First-principles data

Formula & Space group & Case & Functional & Remark & Strain energy [meV/atom] & avg. in-plane stress (+ = tension) [GPa] \\
\hline
Mo2SSe3 & P3m1, no. 156 & +3% biaxial strain in the (0001) plane & GFN1-xTB (tight binding) & doubtful: it relaxed to a cell whose proportions differ from the given one's by over 8% & 16.75 & 4.374 \\
Pt7Ni5 & Pmm2 & +2% biaxial strain in the (010) plane & MEAM (force field) & - & 9.639 & 5.713 \\